First-principles data

bare CoSi2(111), ending in a Si-Co-Si trilayer, Cl atom (bonded to Si of the surface) of reacted WCl6 (split into Cl5W (on Co and Si) and Cl (on Si)), coverage 0.91 per nm²; RPBE ΔSCF on r2SCAN+rVV10 geometries (remark: its lab check passed, but had no case like this; other products may be lower); Cl 2p3/2 binding energy (referenced to the Fermi level, calibrated to one measured line) 198.31 eV
W(110) surface with a 1/2 ML (2×1) oxygen overlayer in threefold sites, Cl atom (in Cl3Ti; bonded to Ti, and to 2 W of the surface) of the adsorbed product of the step TiCl4 → TiCl3* + Cl*, adsorption density 0.88 nm⁻²; PBEsol ΔSCF on r2SCAN+rVV10 geometries (remark: its lab check passed, but had no case like this; the product may have lower forms); Cl 2p3/2 binding energy (referenced to the Fermi level, calibrated to one measured line) 198.93 eV
bare α-Al2O3(0001), Cl atom (bonded to Sn; one of 2 alike) of intact adsorbed SnCl4, coverage 0.73 per nm²; PBEsol ΔSCF on r2SCAN+rVV10 geometries (remark: its lab check passed, but had no case like this; partly dissociated, with a bond stretched by over 18%; at best metastable, as a reacted form is lower); binding energy E$_{b}$ of the chlorine 2p3/2 level with respect to the vacuum level of the surface without adsorbates (calibrated to one measured line) 203.13 eV
bare Co(0001), Cl atom (in Cl3OW; bonded to W, and to Co of the surface) of reacted WOCl4 (split into Cl3OW (on Co) and Cl (on Co)), coverage 1.19 per nm²; RPBE ΔSCF on r2SCAN+rVV10 geometries (remark: its lab check passed, but had no case like this; other products may be lower); Cl 2p3/2 binding energy (referenced to the Fermi level, calibrated to one measured line) 198.87 eV